Computed values

formula & system & method & remark & result \\
\hline
amorphous 1:3:6 indium-gallium-zinc oxide & O atom (bonded to 1 In, 1 Ga and 1 Zn; 2.90 Å from the defect) at an O vacancy holding one H (charge +1; as H on metal; the missing O was bonded to 1 Ga and 3 Zn; nearest metals Zn at 1.7 Å, Zn at 2.1 Å, Ga at 2.7 Å, Zn at 2.7 Å and Ga at 3.5 Å) & r2SCAN & such values missed their lab check; a learned potential made the glass & nuclear quadrupole coupling constant C_Q of ¹⁷O 5.10 MHz; quadrupole asymmetry parameter η 0.24 \\
amorphous indium gallium oxide with an atomic In:Ga ratio of 1:5 & O atom (bonded to 1 In and 2 Ga; 2.32 Å from the defect) at an O vacancy holding one H (charge +1; as H on metal; the missing O was bonded to 3 Ga; nearest metals Ga at 1.7 Å, Ga at 2.1 Å, Ga at 2.2 Å, Ga at 3.4 Å and Ga at 3.6 Å) & HSE06 on r2SCAN geometries & such values missed their lab check; a learned potential made the glass; the structure isn't a minimum in HSE06 & nuclear quadrupole coupling constant C_Q of ¹⁷O 6.03 MHz \\
amorphous 3:2:1 indium-gallium-zinc oxide & O atom (bonded to 1 In, 1 Ga and 1 Zn; 3.90 Å from the defect) at interstitial H (charge +1; as a hydroxyl; nearest metals In at 2.4 Å, In at 2.6 Å, Ga at 3.0 Å, In at 3.1 Å and In at 3.3 Å) & HSE06 on r2SCAN geometries & such values missed their lab check; a learned potential made the glass & nuclear quadrupole coupling constant C_Q of ¹⁷O 4.58 MHz \\
amorphous indium gallium oxide with an atomic In:Ga ratio of 1:2 & O atom (bonded to 3 Ga; 2.69 Å from the defect) at an O vacancy holding one H (charge +1; as H on metal; the missing O was bonded to 2 Ga; nearest metals Ga at 1.8 Å, Ga at 2.0 Å, Ga at 2.7 Å, In at 3.3 Å and In at 3.6 Å) & r2SCAN & such values missed their lab check; a learned potential made the glass & nuclear quadrupole coupling constant C_Q of ¹⁷O 5.92 MHz; quadrupole asymmetry parameter η 0.62 \\
amorphous 1:3:2 indium-gallium-zinc oxide & O atom (neighbours Ga at 1.88 Å (which has 5 O), Zn at 1.99 Å (4 O), Ga at 2.09 Å (4 O), In at 2.24 Å (6 O); 3.84 Å from the defect) at interstitial H (charge -1; as H on metal; nearest metals Ga at 1.8 Å, In at 1.9 Å, Ga at 3.1 Å, Ga at 3.3 Å and Ga at 3.3 Å) & r2SCAN & such values missed their lab check; a learned potential made the glass; usually not the lowest form at this charge; includes a lasting rearrangement of the glass & nuclear quadrupole coupling constant C_Q of ¹⁷O 2.87 MHz; quadrupole asymmetry parameter η 0.59 \\
amorphous In-Zn oxide (In:Zn = 5:1) & O atom (bonded to 2 In and 2 Zn; 3.63 Å from the defect) at interstitial H (charge +1; as a hydroxyl; nearest metals In at 2.6 Å, In at 2.7 Å, In at 2.8 Å, In at 2.9 Å and In at 3.1 Å) & r2SCAN & such values missed their lab check; a learned potential made the glass & nuclear quadrupole coupling constant C_Q of ¹⁷O 2.11 MHz; quadrupole asymmetry parameter η 0.29 \\
amorphous 1:1:4 indium-gallium-zinc oxide & O atom (bonded to 2 In and 2 Zn; 2.76 Å from the defect) (the higher in coupling of 2 such) at an O vacancy holding two H (charge 0; as two H on metals; the missing O was bonded to 2 In and 2 Zn; nearest metals In at 2.0 Å, Zn at 2.1 Å, Zn at 2.2 Å, In at 2.9 Å and Ga at 3.1 Å) & HSE06 on r2SCAN geometries & such values missed their lab check; a learned potential made the glass; the sign means little, as η is near 1 & nuclear quadrupole coupling constant C_Q of ¹⁷O 3.19 MHz \\
amorphous InGaZnO4 (a-InGaZnO4) & O atom (bonded to 2 Ga and 2 Zn; 2.43 Å from the defect) at an O vacancy holding one H (charge -1; as H on metal; the missing O was bonded to 2 Ga and 1 Zn; nearest metals Ga at 1.4 Å, Zn at 1.9 Å, Ga at 2.3 Å, Ga at 3.0 Å and Zn at 3.4 Å) & HSE06 on r2SCAN geometries & such values missed their lab check; a learned potential made the glass; it may ionize in a larger cell; metals trap two of the electrons, and in HSE06 such forms are almost never as stable as charge +1 & nuclear quadrupole coupling constant C_Q of ¹⁷O 2.15 MHz \\
amorphous 5:1:3 indium-gallium-zinc oxide & O atom (bonded to 3 In and 1 Zn; 3.13 Å from the defect) at an O vacancy with one H 2.5 Å away (charge -1; as H on metal; the missing O was bonded to 2 In, 1 Ga and 1 Zn; the metals nearest to the vacant site are In at 1.8 Å, In at 1.9 Å, In at 2.7 Å, In at 3.3 Å and Ga at 3.6 Å) & r2SCAN & such values missed their lab check; a learned potential made the glass; it may ionize in a larger cell; metals trap two of the electrons, and in HSE06 such forms are almost never as stable as charge +1 & nuclear quadrupole coupling constant C_Q of ¹⁷O 2.20 MHz; quadrupole asymmetry parameter η 0.73 \\
amorphous gallium zinc oxide with an atomic Ga:Zn ratio of 1:2 & O atom (bonded to 2 Ga and 1 Zn at 1.83 to 1.89 Å), pristine, quenched model 3 & HSE06 on r2SCAN geometries & such values missed their lab check; a learned potential made the glass & nuclear quadrupole coupling constant C_Q of ¹⁷O 6.14 MHz \\
amorphous indium zinc oxide with an atomic In:Zn ratio of 2:1 & O atom (bonded to 4 In at 2.05 to 2.23 Å), pristine, quenched model 5 & r2SCAN & such values missed their lab check; a learned potential made the glass & nuclear quadrupole coupling constant C_Q of ¹⁷O -1.90 MHz; quadrupole asymmetry parameter η 0.73 \\
amorphous indium gallium oxide with an atomic In:Ga ratio of 1:1 & O atom (bonded to 3 In and 1 Ga; 3.30 Å from the defect) at interstitial H (charge +1; as a hydroxyl; nearest metals In at 2.6 Å, In at 2.6 Å, In at 3.0 Å, In at 3.4 Å and In at 3.4 Å) & r2SCAN & such values missed their lab check; a learned potential made the glass & nuclear quadrupole coupling constant C_Q of ¹⁷O -1.47 MHz; quadrupole asymmetry parameter η 0.73 \\